First-principles data

DFT (PBEsol) gives TiNb2Mo3 intermetallic [Cmm2] an elastic Debye temperature of 380.1 K.
MACE-MPA-0+D3(BJ) (machine-learned potential) gives WSeS [Cm] a shear modulus (Hill average) of 40.66 GPa, a Young's modulus (Hill average) of 99.57 GPa, an energy of mixing from WS2 and WSe2 in the R3m structure of 13.72 meV/atom and a Poisson's ratio (Hill average) of 0.224.
DFT (PBEsol) predicts that the chromium cobalt nickel sulfide CrCoNi2S4 [P-42m] has a volume of 16.6 Å³/atom.
DFT (PBEsol) predicts that magnesium replacing aluminum in γ′-Cu3Al (substitution level 1/8) has a density of states within about 0.4 eV of the Fermi level of 0.308 states/eV per atom.
DFT-LDA gives the (100) surface of Ti3GaC [P4/mbm] (11.6 Å film) a work function of 2.61 eV.
HSE12 gives a (001)-oriented K2TiBr4I2 surface [C2/m] (slab thickness = 18.7 Å) a calculated smallest direct gap of 2.804 eV.
PBEsol+SOC predicts that the (100) facet of Mn4RhCo3 intermetallic [I4/mmm] (slab thickness = 4.0 Å) has a net magnetic moment of 2.75 μB/atom.
r2SCAN meta-GGA gives a (001)-oriented Ca2LaSbO6 surface [P2_1/c] (slab thickness = 16.5 Å) (remark: doubtful: the cells may differ in a second way, such as a distortion that only some of them made, so their differences needn't come from the stated change) a surface energy of 1.37 J/m2.
HISS predicts that a neutral nitrogen antisite on the zinc site in vanadium zinc nitride V2ZnN [P6_3/mmc] (32 atoms/cell) has a density of states within about 0.4 eV of the Fermi level of 0.393 states/eV per atom.
r2SCAN meta-GGA gives the (100) facet of ytterbium ruthenium silicide YbRu2Si2 [I4/mmm] (slab thickness = 8.3 Å) a work function of 4.30 eV.
HSE03 gives Sc3BiTe2 [I4/mmm] a calculated band gap of 0.00 eV.
r2SCAN meta-GGA gives the (010) surface of La3In2 [Immm] (7.4 Å film) a mean distance to the nearest neighbour of 3.085 Å, a distance between the film's outermost nuclei of 6.533 Å and a shortest distance between two atoms of 2.933 Å.